First-principles data

Q: What does ωB97X-D3(BJ) give for gaseous Pt(PF3)2 (name: bis(trifluorophosphine)platinum)?
A: The q_Hirshfeld(Pt) is -0.09 e and the Hirshfeld charge on each trifluorophosphine ligand is 0.05 e.

Q: What does DFT-r2SCAN give for ZrO2 (polar orthorhombic Pca2₁) doped with Fe on 18.8% of the cation sublattice and charge-balanced by vacancies on 4.69% of O sites (zero external stress, single Zr26Fe6O61 SQS cell, concerted ferroelectric switching via tetragonal geometry) (remark: not checked against measurements; includes an atom's hop to another site; an electronic state is unsure)?
A: The energy of the polarization-reversed state with respect to the starting state, for a fixed dopant arrangement is -23.0 meV per formula unit and the Ps = ΔP/2 along the c axis is 34.5 μC/cm2.

Task: estimate the r²SCAN + T-matrix and Boltzmann transport result for interstitial Cr in diamond cubic Si (Fd-3m) (charge +1, 5 unpaired electrons, no free-carrier scattering, 1e20 defects/cm³) (remark: this method missed its lab check on dopants that give free carriers; leaves out scattering by the defect's spin or reorientation).
Answer: lattice thermal conductivity (T = 300 K, boundary mean free path Λb = 20 nm) 13.1 W/m·K, lattice thermal conductivity (T = 300 K, boundary mean free path Λb = 100 nm) 25.0 W/m·K and lattice thermal conductivity (T = 300 K, boundary mean free path Λb = 1000 nm) 41.6 W/m·K

Q: What does r²SCAN-D4//ωB97X-D3(BJ) give for gaseous IrO(OH)2⁻ (singlet, anion of: dihydroxooxoiridium) (remark: a ground state's spin is unsure)?
A: The S–T gap E_triplet − E_singlet (without ZPVE) is -0.01 eV.

Q: What does PBEsol on r²SCAN geometries give for Na on Al's site in Al3Sc (Pm-3m) (remark: not checked against measurements)?
A: The E_sol(Na), μ_Na = E_bulk(Na), μ_Al = E_bulk(Al) is 1.77 eV.

Task: estimate the RPBE//rev-vdW-DF2 result for the elementary step MoOCl4* + SiI3* → MoOCl3* + SiClI3* on Si-terminated Mo3Si(110).
Answer: activation energy relative to the separately adsorbed reactants 1.69 eV

Task: estimate the B2GP-PLYP-D3(BJ)//ωB97X-D3(BJ) result for the gas-phase ion-pair formation e⁻ + Si(O)H2 → Si(O)H⁺ (rearranged) + H⁻ + e⁻ (remark: not checked against measurements).
Answer: thermochemical reaction threshold ΔE(0 K) 9.23 eV

Task: estimate the r²SCAN+rVV10 result for the reaction I* + H* → HI(g) (recombinative desorption) at the two atoms of one dimer (Si-I and Ge-H) on clean Si(001)-(2×1) apart from the reaction site (periodic surface cell, 2.36 nm²).
Answer: zero-point vibrational energy (ZPVE) correction to the reaction energy for forming the separated products -0.09 eV

Task: estimate the DFT-HSE06 result for an O vacancy near the interface of amorphous HfO2 on amorphous InGaZn4O7 (0.2 Å into the amorphous HfO2 from interface 1, at a site bonded to 2 Hf + 1 Zn) (remark: one site in one model; this method missed its lab check).
Answer: isotropic 67Zn hyperfine parameter at the most spin-polarized atom in charge state +1 357.5 MHz

Q: What does a mean-field microkinetic model on r²SCAN+rVV10//rev-vdW-DF2 (worse than guessing on published processes) give for thermal ALD of Al3Ti on Al-terminated Al3Ti(110) from Ti(N(CH3)2)2Cl2, then Al(CH3)3, then H2 (doses: 10 Pa for 2 s then 100 Pa for 10 s then 100 Pa for 10 s, with 5 s purges) (remark: this model missed its lab check; growth from the precursor alone may be false; the model has no sink for the precursor's carbon, so any that stays limits growth; saturation is unsure, as dense layers rebuild the surface; no growth of Al3Ti, with solid AlN favoured; that may be false, as this functional puts deposition too far uphill; the co-reactant alone keeps depositing its own metal; not yet steady)?
A: The net number of Al atoms deposited per unit area per cycle at 300 °C is 0.59 atoms/nm² and the net number of Ti atoms deposited per unit area per cycle at 300 °C is 0.00 atoms/nm².

Task: estimate the HSE06 ΔSCF on r²SCAN geometries result for an O atom (of a hydroxyl; neighbours Zn at 2.07 Å (which has 4 O), In at 2.16 Å (5 O), In at 2.20 Å (6 O); H at 0.966 Å; 0.97 Å from the defect) at interstitial H (charge +1; as a hydroxyl; nearest metals Zn at 2.5 Å, Zn at 2.6 Å, In at 2.6 Å, In at 2.6 Å and Zn at 2.8 Å) in amorphous indium zinc oxide with an atomic In:Zn ratio of 1:2 (remark: a learned potential made the glass; without the cell's charged background, about 0.2 eV higher per unit of positive charge).
Answer: ΔEB(O 1s) with respect to the pristine-film O average 2.42 eV

Q: What does LAK with a full core hole on r²SCAN geometries give for an O atom (neighbours Zn at 1.94 Å (which has 4 O), Zn at 2.10 Å (5 O), In at 2.18 Å (5 O), In at 2.30 Å (6 O)) in a-In–Ga–Zn–O with cation ratio In:Ga:Zn = 1:1:2 (non-defective cell, melt-quench realization 3, spectrum broadened by 1 eV, photon energies calibrated using the experimental ZnO peak) (remark: such values missed their lab check; a learned potential made the glass)?
A: The leading-edge position of the O K-edge XAS at σ_abs = 0.25 Mb is 531.40 eV, the centre of gravity of the oxygen K-edge X-ray absorption spectrum over 528–548 eV is 537.97 eV, the O K-edge XANES peak energy (peak 1 of 2) is 532.7 eV and the O K-edge XAS peak position (peak 2 of 2) is 538.0 eV.

Task: estimate the ωB97M-V//PBE0-D3(BJ) result for gaseous PdMe2(tmeda) (tmeda: tetramethylethylenediamine).
Answer: ground-state multiplicity 1

Task: estimate the DFT-r2SCAN result for the junction between (0001)-oriented hcp Ru and (111)-oriented fcc Rh (lowest layer listed first, strain within 0.3%, close-packed rows parallel) (remark: an idealized interface).
Answer: areal Bader charge density of the bottom Ru 1.3 e/nm² and upper rhodium net Bader charge per unit area -1.3 e/nm²

Task: estimate the r²SCAN+rVV10 result for the reaction O-H* + O-WCl4* → (O)2WCl3* + HCl (later ligand exchange; following O-H* + WCl5 → O-WCl4* + HCl; the grafted W is bonded to one O and one OH of the surface) on amorphous SiO2 with 4.1 OH per nm² (1.45 nm² cell) (remark: one patch of a glass that a learned potential made).
Answer: Bader charge of reacting W (TS) 2.56 e and Bader charge of reacting Cl (TS) -0.51 e

Q: What does rev-vdW-DF2 give for the elementary step cyclo[CH2CH2CH2CH2CH2CH2CHCH]* → cyclo[CH2CH2CH2CHCH2CH2CHCH]* + H* on the Cu(111) surface (remark: this method missed its lab check)?
A: The Ea from the adsorbed reactant is 1.60 eV and the ETS relative to the gas-phase reactant is 0.79 eV.

Q: What does ωB97M-V//ωB97X-D3(BJ) give for Si(NH2)⁺ → Si⁺ + NH2 (gas phase) (remark: not checked against measurements)?
A: The dissociation energy (T = 0 K) is 5.70 eV.

Q: What does DFT-r2SCAN give for polar orthorhombic (Pca21) HfO2 with Y on 6.25% of the cation sites, compensating vacancies on 1.56% of the O sites and uncompensated vacancies on 3.12% of the O sites (stress-free, one quasi-random Hf30Y2O61 cell, uniform polarization reversal with oxygen crossing the cation planes, through Pbcm) (remark: the same calculation in r2SCAN+rVV10 missed its lab check; an electronic state is unsure; real films switch at far lower fields)?
A: The intrinsic coercive field for forward switching, from the steepest slope of the energy path is 19.3 MV/cm and the Ec,int from the path's maximum slope, backward direction is 17.8 MV/cm.

Task: estimate the r²SCAN+rVV10 result for lanthanum-doped Hf0.5Zr0.5O2, antipolar orthorhombic phase (Pbca), 6.25% of cation sites doped, 1.56% of oxygen sites vacant as compensation (-1% biaxial strain relative to the polar phase's (001) plane, lowest-energy orientation for this phase, one Hf15Zr15La2O63 SQS cell) (remark: not checked against measurements).
Answer: shortest lattice parameter of the pseudocubic cell 5.015 angstrom, intermediate pseudocubic lattice parameter 5.134 angstrom and longest edge of the pseudocubic cell 5.228 angstrom

Task: estimate the harmonic transition-state theory on RPBE//rev-vdW-DF2 result for the reaction Co(iPr-amd)2* → Co(iPr-amd)* + iPr-amd* on Si-terminated CoSi2(111) (iPr-amd: N,N'-diisopropylacetamidinate) (remark: may be bound too weakly, as this method favours another spin; the barrier may be far too high, as the path may not begin at the reactant's lowest pose; DFT didn't follow the whole path).
Answer: log10(k_rev/s⁻¹) at 300 °C, per site at unit coverages -17.4 and reactive sticking coefficient at 300 °C (log10) -22.0

Q: What does DFT-r2SCAN give for an O atom (of a hydroxyl; neighbours Ga at 1.88 Å (which has 4 O), Ga at 2.06 Å (6 O), In at 2.57 Å (6 O); H at 1.015 Å; 1.01 Å from the defect) at interstitial H (charge -1; as a hydroxyl; nearest metals Ga at 2.4 Å, Ga at 2.5 Å, Ga at 2.7 Å, In at 2.8 Å and Ga at 2.9 Å) in InGaZnO4 with an amorphous structure (remark: not checked against measurements; a learned potential made the glass; it may ionize in a larger cell; metals trap two of the electrons, and in HSE06 such forms are almost never as stable as charge +1; without the cell's charged background, about 0.2 eV higher per unit of positive charge; with the core hole its sign may differ)?
A: The O 1s binding energy shift without final-state effects, relative to the O average in the defect-free film is 0.86 eV and the initial-state O 1s core-level binding energy shift relative to the same atom in the defect-free structure is 1.42 eV.

Q: What does RPBE ΔSCF on r²SCAN+rVV10 geometries give for a C atom (bonded to 3 H and Pt) of intact adsorbed Pt(MeCp)Me3 on clean (110)-oriented RuAl surface (1.00 nm⁻² coverage) (remark: not checked against measurements; partly dissociated, with a bond stretched by over 18%; at best metastable, as a reacted form is lower)?
A: The C 1s photoemission binding-energy shift ΔEb from the C site bonded to 3 H and Pt in the gas-phase MeCpPtMe3 precursor, corrected by adding the surface's pre-adsorption work function is -1.11 eV.

Q: What does DFT (LDA) give for Pca2_1 Hf0.5Zr0.5O2:(Al,Ce) with 12.5% Al and 6.25% Ce on the cation sublattice and 3.12% charge-compensating V_O on the O sublattice (zero stress, one Hf13Zr13Al4Ce2O62 SQS supercell, coherent switching, oxygen moving across the cation planes, Pbcm pathway) (remark: not checked against measurements)?
A: The ΔEsw (switching barrier) is 153.0 meV per formula unit, the energy of the polarization-reversed state with respect to the starting state, for a fixed dopant arrangement is 1.6 meV per formula unit and the Ps = ΔP/2 along the c axis is 84.9 μC/cm2.

Task: estimate the PBEsol on HSE06 geometries result for a pair made of a substitutional Al impurity at the Zn site and a missing Zn atom (Al_Zn–v_Zn) in wurtzite zinc oxide (charge +1, spin 1, about Cs symmetry, nucleus: Zn with 4 O at 1.94 to 2.00 Å, 2.0 Å from the atom with the most spin, mean of 2 alike, the lower in isotropic coupling's size of 2 such).
Answer: zinc-67 nuclear quadrupole coupling constant (NQCC) 11.4 MHz and N↑ − N↓ in the atom's Voronoi cell 0.016 electrons

Q: What does rev-vdW-DF2 give for Ni single atom on pristine 1H-phase TaS2 monolayer, free-standing (remark: not checked against measurements; assumes that the spin changes freely)?
A: The energy barrier for passing through the monolayer from the landing site is 2.66 eV.

Q: What does rev-vdW-DF2 give for N adatom on Rh(111) precovered with 5.0 CH3C per nm² (cell cross-section 1.01 nm^2)?
A: The nearest surface Rh distance from adsorbate N is 1.89 angstrom.

Task: estimate the transition-state theory on r²SCAN-D4//PBE0-D3(BJ) result for the gas-phase reaction Ti(NMe2)3(NEt2) → Ti(NHEt)(NMe2)3 + C2H4 (remark: not checked against measurements).
Answer: decadic logarithm of k∞ in s⁻¹ at a temperature of 200 °C -15.8, decadic logarithm of k∞ in s⁻¹ at a temperature of 300 °C -10.8 and decadic logarithm of k∞ in s⁻¹ at a temperature of 400 °C -7.2

Task: estimate the DFT-HSE06 result for wurtzite Al0.75Sc0.25N with Ca on 4.17% of the cation sites and Hf on 4.17% of the cation sites (stress-free, one quasi-random Al32Sc12Hf2Ca2N48 cell) (remark: this method missed its lab check).
Answer: calculated band gap (counting any defect levels) 4.28 eV

Q: What does DFT-HSE06 give for Au_i diffusion in diamond (carbon) (path: the lowest for long-range travel, charge +1) (remark: the same calculation in r2SCAN missed its lab check)?
A: The lowest principal value of the elastic dipole difference, saddle point minus orientation-averaged ground state (positive = expansive) is -29.2 eV, the middle eigenvalue of ΔP = P_saddle − ⟨P_ground state⟩, with ⟨ ⟩ the average over orientations (positive for lattice expansion) is 10.8 eV and the highest principal value of the activation elastic dipole tensor (saddle point minus orientation-averaged ground state, positive for expansion) is 24.3 eV.

Task: estimate the r²SCAN+rVV10 result for the reaction Si-O + H2O → Si-OH + H-O of one molecule with one Si-O bond in amorphous-phase HfSiO4 (reacted configuration for one typical 1.62 Å bond, starting first shell of attacked Si: 4 O, of departing O: 2 Si, starting angle at O 133°) (remark: a learned potential made the glass; other bonds change too).
Answer: Si–O distance for the scissile bond (attacked to departing atom) 3.21 angstrom, interatomic distance from the attacked Si center to the O of the reacting molecule 1.64 angstrom, separation of the migrating hydrogen from the molecule-derived oxygen 1.78 angstrom and interatomic distance between the departing O and the migrating H 0.98 angstrom

Task: estimate the CCSD(T)//ωB97X-D3(BJ) result for the addition reaction MoOCl4 + BCl3 → Mo(BCl2O)Cl5 in the gas phase (remark: not checked against measurements; its basis overbinds saddles with such heavy atoms, so the barrier is probably too low).
Answer: enthalpy change at 298 K from the separated reactants to the singlet activated complex of step 1 of 2 53.0 kJ mol⁻¹

Task: estimate the PBEsol (partly with r²SCAN force constants) + T-matrix and Boltzmann transport result for the B interstitial (B_i) in zinc blende gallium arsenide (q = +1, no scattering by free electrons or holes) (remark: the same calculation in r2SCAN missed its lab check on dopants that give free carriers; the defect's scattering is probably a little low; from a small supercell, whose images affect the defect strongly).
Answer: threshold defect concentration (10% decrease in lattice thermal conductivity κ_lat, 300 K) 5.8e+18 cm^-3 and threshold defect concentration (50% decrease in lattice thermal conductivity κ_lat, 300 K) 1.2e+20 cm^-3